DFT results

Formula  Symmetry  System  Functional  Remark  Result
GaN  -  Ir interstitial (Ir(i)), charge +1, atom: N with 1 Ir at 1.81 Å and 2 Ga at 1.87 to 1.94 Å, 1.8 Å from the defect  HSE06 ΔSCF on r2SCAN geometries  such values missed their lab check  change in nitrogen 1s binding energy from its perfect-crystal value 0.51 eV
beta-Si3N4  P63/m  Rh interstitial (Rh(i)), charge -1, atom: N with 3 Si at 1.74 to 1.76 Å and 1 Rh at 2.35 Å, 2.4 Å from the defect  r2SCAN ΔSCF  such values missed their lab check  ΔE_B(N 1s) relative to the same site in the perfect lattice -0.30 eV; N 1s binding energy minus its site-averaged value in the defect-free lattice -0.20 eV; initial-state contribution to the N 1s core-level shift relative to the same site in the perfect crystal 0.05 eV; final-state contribution to the N 1s core-level shift relative to the same site in the perfect crystal -0.35 eV